First-principles data

HSE06 hybrid DFT run on diamond cubic Si, Sc in an interstitial position (Sc_i), net spin 0 μB at charge +3 and 1 μB at charge +2 finished: (3+/2+) level relative to the valence band maximum = 0.11 eV, (3+/2+) level's depth below the conduction band minimum = 1.03 eV
PBEsol on HSE06 geometries run on amorphous SiO2 with a monoclinic HfO2(001) overlayer, model's 62 O atoms bonded to two Si in the amorphous SiO2 in a stack (remark: atoms' shifts narrowly missed their lab check; one small model of the interface; includes this model's interface dipole) finished: mean initial-state O 1s binding-energy shift (relative to the mean line inside the monoclinic HfO2) = 0.11 eV, lowest initial-state O 1s binding-energy shift (relative to the mean line inside the monoclinic HfO2) = -0.33 eV, highest initial-state O 1s binding-energy shift (relative to the mean line inside the monoclinic HfO2) = 0.75 eV